Computed values

Cd₃MgZn₂Te₆ in P31m, No. 157
functional: r²SCAN+rVV10
remark: doubtful: it includes the strain energy of another functional's geometry
CdZnTe₂–CdMgTe₂ mixing energy (P3m1 endmembers as reference): -0.393 meV/atom